amorphous InGaZnO4 (cooled at 270 K/ps), O atom (bonded to 4 In at 2.07 to 2.28 Å), defect-free, quenched sample 7 by LAK on r²SCAN geometries (remark: such values missed their lab check; a learned potential made the glass) -> ¹⁷O quadrupole coupling C_Q (eQV_zz/h) 2.58 MHz